DFT results

| Compound | Space group | System | Functional | Work function [eV] |
|---|---|---|---|---|
| Sc2ZrN3(0 0 1) | Immm, orthorhombic | 19.1 Å slab | HSE12s | 2.12 |